Calculated properties

We ran DFT (PBEsol) on the (11-20) face of GaAlNP (No. 156) (8.7 Å film) and found that its VBM depth below vacuum is 5.00 eV.